B3LYP-D4/C-PCM with 12 explicit outer waters run on dication [Zr(C5H7O2)(OH)(H2O)4]²⁺ in water, pentagonal bipyramidal, singlet, ligand bound by 2 carbonyl O; ligand, in any protonation state: acetylacetonate finished: mean bond length from Zr to the ligand's carbonyl O = 2.138 Å, mean Zr–O(hydroxido) bond length = 1.995 angstrom, d_avg(Zr–OH₂) = 2.243 angstrom, nHB donated to outer-shell waters = 8, number of solute–outer water hydrogen bonds with the solute as acceptor = 1